{"compound": "α-cristobalite SiO2(101) with 4.9 single silanols per nm²", "system": "band of the bend of CH bonded to two C and Hf (the highest in wavenumber of 4 such; 2 modes per cell) at the reacting site after the step O-H* + Hf(MeCp)2Me(OMe) → O-Hf(MeCp)2Me* + MeOH, 1.6 nm² cell", "method": "DFT-PBEsol", "remark": "such values missed their lab check in r2SCAN+rVV10; the product may have lower forms", "harmonic vibrational frequency (intensity-weighted average) [cm⁻¹]": 1210}